Calculated properties

Compound  Symmetry  System  lab value  Theory  Remark  Result
CsRbFe4As4  Cmmm  -1.2% biaxial strain in the (100) plane  -  PBEsol  -  density of states at the Fermi level 0.898 states/eV per atom; spin polarisation near the Fermi level -69.78 %; largest spin moment on one atom 0.906 μB
trigonal PbMgSe2  #156  at p = 2 GPa  -  r2SCAN  -  lattice constant a 4.184 Å; lattice constant c 8.037 Å; density 5.308 g/cm³; mean distance to the nearest neighbour 2.626 Å; mean distance from the Mg site to its 4 nearest neighbours 2.548 Å
SiGe  R-3m  +1% uniaxial strain along [11-20]  -  PBEsol  -  energy relative to the unstrained cell 0.942 meV/atom; uniaxial stress, positive in tension 1.388 GPa
orthorhombic VTi3Si2Ge2  #47  -  -  rSCAN  doubtful: it includes the strain energy of another functional's geometry  energy of formation -0.41 eV/atom
tetragonal CsKHCl  #99  ε_[001] = +2.4%, uniaxial  -  optB88-vdW  -  hole mass (harmonic mean over directions) 1.334 m_e; energy relative to the unstrained cell 1.443 meV/atom; uniaxial stress, positive in tension 0.566 GPa
orthorhombic CoNi3Si8  #65  -  -  r2SCAN  -  volume 12.8 Å³/atom
trigonal NbTi2W3N6  #156  -  -  r2SCAN  -  volume 10.1 Å³/atom
trigonal Nb2CN  #156  ε_[1-100] = -1%, uniaxial  -  PET-OMat-S (machine-learned potential)  -  volume 13.9 Å³/atom
TlCl  Fm-3m  -  TlCl (Pm-3m): shear modulus = 9 GPa, Young's modulus = 25 GPa  PBEsol  -  shear modulus (Hill average) 7.89 GPa; Young's modulus (Hill average) 21.29 GPa; elastic constant C11 51.59 GPa; elastic constant C12 9.57 GPa; elastic constant C44 3.51 GPa
trigonal ordered Cd0.5Zn0.5Se  #156  -  -  LDA  -  elastic constant C33 115.2 GPa; elastic constant C44 18.33 GPa; Poisson's ratio (Hill average) 0.343; longitudinal speed of sound in a polycrystal 3.991 km/s; transverse speed of sound in a polycrystal 1.950 km/s; elastic Debye temperature 224.3 K
hexagonal MgHfHg6  #187  -  -  PET-MAD-S 1.6 (machine-learned potential)  -  volume 21.6 Å³/atom
trigonal CdZn3S3Se  #156  (0001) biaxial strain, ε = +1.5%  -  PET-OMat-S (machine-learned potential)  -  lowest optical phonon at the zone centre (negative if imaginary) 42.72 cm⁻¹